{"formula": "Co2TaTe2", "sg": "Pbam", "xc": "r2SCAN+rVV10", "formation energy per atom [eV/atom]": -0.25}
{"formula": "ScSe3", "sg": "Cmcm", "xc": "optB86b-vdW", "computed band-gap energy [eV]": 0.00}
{"formula": "Ti2Pd9Sb", "sg": "P4/mmm", "case": "(001) surface", "xc": "r²SCAN", "ΔE_H* (r2SCAN) [eV]": -0.50}
{"formula": "Y6ZrO12", "sg": "R-3", "xc": "r²SCAN", "mass density [g/cc]": 5.17, "cohesive energy per atom [eV/atom]": 6.98}
{"formula": "gallium(III) telluride (Ga2Te3)", "sg": "Cc", "case": "point defect Ni_{Ga}", "xc": "the study of a defect (r2SCAN+rVV10, against HSE06's band edges)", "defect formation energy E_f (EF at midgap, most favorable chemical potentials) [eV]": 0.63, "defect formation energy at mid-gap on the lowest-energy site under the most favorable growth conditions [eV]": 0.62}
{"formula": "MgIn2N2", "sg": "R-3m", "xc": "r2SCAN+rVV10", "formation energy per atom [eV/atom]": -0.40}
{"formula": "AgMg2InS4", "sg": "I-42m", "xc": "r2SCAN+rVV10", "modulus of rigidity (G) [GPa]": 17, "Young's modulus [GPa]": 46}
{"formula": "TeSe", "sg": "P3121", "xc": "r2SCAN+rVV10", "formation energy per atom [eV/atom]": -0.02}